Calculated properties

r2SCAN on HSE06 geometries predicts that the complex formed by a lithium dopant on an aluminum site and an yttrium dopant on an aluminum site in wurtzite AlN (charge -1, spin 1/2, about Cs symmetry, nucleus: N with 3 Al at 1.82 to 1.84 Å and 1 Li at 1.95 Å, 3.08 Å from the atom with the most spin, mean of 2 alike) (remark: the sign means little, as η is near 1) has a quadrupole coupling eQVzz/h of ¹⁴N of -0.46 MHz.

DD-RSH-CAM predicts that platinum at an interstitial site in zinc-blende CdTe in F-43m has a distance from the Pt atom to its nearest neighbour, Te (charge +1) of 2.66 Å and a distance from the Pt atom to its nearest neighbour, Te (charge 0) of 2.72 Å.

HSE predicts that a scandium dopant on a zirconium site in m-ZrO₂ (charge +1, spin 1, about C1 symmetry, nucleus: Zr with 7 O at 2.06 to 2.25 Å, 2.19 Å from the atom with the most spin) (remark: a lower, rearranged state exists) has a quadrupole coupling eQVzz/h of ⁹¹Zr of -26.0 MHz, a field-gradient asymmetry η of 0.17, a net spin on the atom (in its Voronoi cell) of -0.012 electrons, a net s spin on the atom (in its PAW sphere) of -0.003 electrons, a net p spin on the atom (in its PAW sphere) of -0.001 electrons and a net d spin on the atom (in its PAW sphere) of -0.009 electrons.

ωB97M-V//r2SCAN+rVV10 gives the reaction GeCl4(g) + H* → GeCl3* + HCl(g) (exchange with a surface group; the two bonds swap partners) at a surface Ge atom on Ge(111) surface with H termination (1.25 nm² cell) (remark: not checked against measurements) a reaction energy (from the separated reactants to the separated products) of -0.45 eV.